DFT results

formula & case & method & remark & result \\
\hline
InGaZnO$_4$ with an amorphous structure & without defects & HSE06 on r2SCAN geometries & such values missed their lab check; a learned potential made the glass & mean size of the quadrupole coupling C_Q of ⁶⁷Zn (highest of 8 quenched samples) 24.6 MHz; scatter (1σ) of the mean size of the quadrupole coupling C_Q of ⁶⁷Zn (over 8 quenched samples) 1.6 MHz; mean size of the quadrupole coupling C_Q of ⁷¹Ga (mean over 8 quenched samples) 16.8 MHz; mean size of the quadrupole coupling C_Q of ⁷¹Ga (lowest of 8 quenched samples) 15.0 MHz; mean size of the quadrupole coupling C_Q of ⁷¹Ga (highest of 8 quenched samples) 18.6 MHz; scatter (1σ) of the mean size of the quadrupole coupling C_Q of ⁷¹Ga (over 8 quenched samples) 1.2 MHz \\
amorphous SiO2 with 4.1 OH per nm² & band of the rock of CH2 bonded to C and N (mixed with the rock of CH3 bonded to C; the lower in wavenumber of 2 such; 3 modes per cell) at the reacting site after the step O-H* + Hf(NEtMe)4 → O-Hf(NEtMe)3* + HNEtMe, 1.5 nm² cell & r2SCAN+rVV10 & such values missed their lab check in r2SCAN+rVV10; one small patch, and a learned potential made the glass; the product may have lower forms & intensity-weighted centroid of the harmonic frequencies 798 1/cm; harmonic frequency with H replaced by D 591 1/cm \\